DFT results

With r2SCAN meta-GGA, we obtain for ZnLa₄C in C2/c, #15 a magnetization M of 0.01 μ_B/atom.